Computed values

With PBEsol, we obtain for the band of the C-H stretch of CH2 bonded to C and N (mixed with the C-H stretch of CH3 bonded to N; the lower in wavenumber of 2 such; 4 modes per cell) at the reacting site after the step N-H* + Hf(NEtMe)4 → N-Hf(NEtMe)3* + HNEtMe on β-Si$_3$N$_4$(0001) with 6.0 NH$_2$/nm² and 6.0 NH/nm² (slab model with a cell area of 1.5 nm²) (remark: such values missed their lab check in r2SCAN+rVV10; the product may have lower forms) an intensity-weighted harmonic frequency ΣI_iω_i/ΣI_i of 2805 1/cm.
Calculations on the band of the antisymmetric deformation of CH3 bonded to O (mixed with the antisymmetric deformation of CH3 bonded to C; umbrella of CH3 bonded to O; 2 modes per cell) at the reacting site after the step Si-H* + Hf(MeCp)2Me(OMe) → Si-Hf(MeCp)2(OMe)* + CH4 on H/Si(100)-(2×1) at 1 ML coverage (one H on each dimerized Si) (slab model with a cell area of 1.2 nm²) with r²SCAN+rVV10 (remark: the product may have lower forms) yield an intensity-weighted harmonic frequency ΣI_iω_i/ΣI_i of 1464 1/cm and a harmonic frequency with H replaced by D of 1053 1/cm.
With rev-vdW-DF2, we obtain for the band of the Si-O stretch of O bonded to Si and Zr (one mode per cell) at the reacting site before the step Zr-O-H* + Hf(NMe2)4 → Zr-O-Hf(NMe2)3* + HNMe2 (earlier: ZrCl4 binds at O-H and loses Cl as HCl, then H2O replaces the grafted group's Cl with OH, releasing HCl (three times)) on α-cristobalite SiO2(101) with 4.9 single silanols per nm² (1.6 nm² cell) (remark: such values missed their lab check in r2SCAN+rVV10) an ω$_{harm}$ of 1007 1/cm.
Calculations on the band of the Ga-N stretch of N bonded to two C and Ga (mixed with the motion of the slab's own bonds; skeletal bend at N bonded to two C and Ga; the lower in wavenumber of 2 such; one mode per cell) at the reacting site after the step SiMe3(NMe2) → SiMe3* + NMe2* on adsorbate-free GaAs(110) (slab model with a cell area of 1.4 nm²) with r²SCAN+rVV10 (remark: the product may have lower forms) yield an ω$_{harm}$ of 329 1/cm and a harmonic frequency with H replaced by D of 291 1/cm.
With PBEsol, we obtain for the band of the O-H stretch of OH bonded to three La (one mode per cell) at the reacting site after the step O-H* + O-HfCl3* → (O)2HfCl2* + HCl (earlier: HfCl4 binds at O-H and loses Cl as HCl) on hydroxylated hexagonal La$_2$O$_3$(0001) at a coverage of 10.0 OH per nm² (slab model with a cell area of 1.2 nm²) (remark: such values missed their lab check in r2SCAN+rVV10; one of several forms of this termination; the product may have lower forms) an ω$_{harm}$ of 3714 1/cm.
With PBEsol, we obtain for the band of the bend of OH bonded to two Al (the highest in wavenumber of 3 such; one mode per cell) at the reacting site before the step O-SiMe3* + Al2Me6 → O-Al2Me5* + SiMe4 (earlier: SiMe3(NMe2) binds at O-H and loses NMe2 as HNMe2) on hydroxylated α-Al2O3(0001), with 15.3 bridging OH per nm² (1.4 nm² cell) (remark: such values missed their lab check in r2SCAN+rVV10) an ω$_{harm}$ of 938 1/cm.
Calculations on the band of the symmetric Ti-O stretch of OH bonded to three Ti (mixed with the symmetric Ti-O stretch of O bonded to three Ti; the lower in wavenumber of 2 such; one mode per cell) on TiN(111) with the next N layer sites fully taken by O and one third of the O capped with H (slab model with a cell area of 0.9 nm²) with r²SCAN+rVV10 (remark: such values missed their lab check in r2SCAN+rVV10; an idealized termination) yield an ω$_{harm}$ of 457 1/cm and a harmonic frequency with H replaced by D of 449 1/cm.
Calculations on the band of the rock of CH2 bonded to C and three Mo (one mode per cell) at the reacting site after the step Et* → CH2=CH2* + H* (earlier: Et is adsorbed alone) on bare (110)-oriented Mo (slab model with a cell area of 1.1 nm²) with PBEsol (remark: such values missed their lab check in r2SCAN+rVV10; the product may have lower forms) yield an ω$_{harm}$ of 661 1/cm.
Calculations on the band of the Mo-O stretch of O bonded to Ge and Mo (one mode per cell) at the reacting site before the step MoO2Cl* → MoO2* + Cl* (earlier: MoO2Cl2 dissociates at its bond to Cl) on clean Ge(100)-p(2×2) with buckled dimers (slab model with a cell area of 1.3 nm²) with rev-vdW-DF2 yield an ω$_{harm}$ of 668 1/cm.
Calculations on the band of the O-H stretch of OH bonded to two Hf (one mode per cell) at the reacting site after the step O-H* + MoO2Cl2 → O-MoO2Cl* + HCl on a-HfO$_2$ (6.7 OH/nm²) (slab model with a cell area of 1.2 nm²) with rev-vdW-DF2 (remark: such values missed their lab check in r2SCAN+rVV10; one small patch, and a learned potential made the glass; the product may have lower forms) yield an ω$_{harm}$ of 3675 1/cm.
Calculations on the C$_{Si}$-O$_{C}$ complex in 4H-silicon carbide (4H polytype, charge +1, Cs symmetry, local vibrational mode: the highest of 3, mostly of atoms other than the defect's C and O, in a phonon gap) with HSE06 at r²SCAN's lattice (remark: its lab check passed, but had no case like this) yield a harmonic vibrational wavenumber of 722 1/cm.
Calculations on the Mo$_{In}$-Si$_{In}$ complex in bixbyite indium sesquioxide (space group Ia$\bar{3}$, no. 206) (charge +2, C1 symmetry, local vibrational mode: the 3rd highest of 4 found about its light atoms) with r2SCAN (remark: its lab check passed, but had no case like this) yield a harmonic vibrational wavenumber of 735 1/cm and a harmonic frequency with the defect's ²⁸Si replaced by ³⁰Si of 727 1/cm.
With HSE06 at r²SCAN's lattice, we obtain for the H$_{i}$-O$_{i}$ complex in bixbyite yttrium(III) oxide (charge -1, C1 symmetry, local vibrational mode: the highest of 5, mainly a stretch of O-H) (remark: rough, as the stretch pulls hard on its neighbours) a harmonic vibrational wavenumber of 2864 1/cm.
With PBEsol at r²SCAN's lattice, we obtain for the Li$_{Ga}$-Sn$_{Ga}$ complex in gallium(III) nitride (charge -1, Cs symmetry, local vibrational mode: the highest of 9, mostly of atoms other than the defect's Li) (remark: may lie within the host's longitudinal optical band) a harmonic vibrational wavenumber of 739 1/cm.
Calculations on the band of the antisymmetric Al-C stretch of CH3 bonded to Al (mixed with the skeletal bend at Al bonded to two C and two O; one mode per cell) at the reacting site after the step O-H* + AlMe3 → O-AlMe2* + CH4 on amorphous InGaZnO4 with 6.9 OH per nm² (1.2 nm² cell) with PBEsol (remark: such values missed their lab check in r2SCAN+rVV10; one small patch, and a learned potential made the glass; the product may have lower forms) yield an ω$_{harm}$ of 664 1/cm.
With HSE06 at r²SCAN's lattice, we obtain for the Na$_{Zn}$-Si$_{Zn}$ complex in zinc(II) oxide (charge +1, C1 symmetry, local vibrational mode: the 3rd highest of 4) (remark: its lab check passed, but had no case like this) a harmonic vibrational wavenumber of 832 1/cm.
With r²SCAN+rVV10, we obtain for a gain peak (mostly the O-H stretch of hydrogen-bonded OH bonded to Al) in the infrared difference spectrum (after less before, reacting groups only, field normal to the surface, 20 cm-1 line width) of the step O-H* + SiMe3(NMe2) → O-SiMe3* + HNMe2 on AlN(10$\bar{1}$0) passivated with one OH group on every outermost Al and one H atom on every outermost N (slab model with a cell area of 0.9 nm²) (remark: the product may have lower forms) an ω$_{harm}$ of 3690 1/cm.
With rev-vdW-DF2, we obtain for the band of the symmetric C-H stretch of CH3 bonded to Ru (one mode per cell) at the reacting site after the step Pt(MeCp)Me3 → Pt(MeCp)Me2* + Me* on Ru(0001), with a quarter layer of O in hcp hollows (2×2) (slab model with a cell area of 1.0 nm²) (remark: such values missed their lab check in r2SCAN+rVV10; the product may have lower forms) an ω$_{harm}$ of 2914 1/cm.
Calculations on the band of the Mo-Cl stretch of Cl bonded to Mo (mixed with the skeletal bend at Mo bonded to Cl and three O; one mode per cell) at the reacting site after the step O-H* + MoO2Cl2 → O-MoO2Cl* + HCl on Si$_{0.5}$Ge$_{0.5}$(100) with OH on the Si atom and H on the Ge atom of every dimer, alternating sides along the row (slab model with a cell area of 1.2 nm²) with PBEsol (remark: one random arrangement of the alloy; the product may have lower forms) yield an ω$_{harm}$ of 448 1/cm.